Calculated properties

orthorhombic AsInSe (#62), calculated at 300 K by r²SCAN+rVV10 → median free path (heat carriers) 49 nm, median speed (heat carriers) 1.7 km/s, median lifetime (heat carriers) 28 ps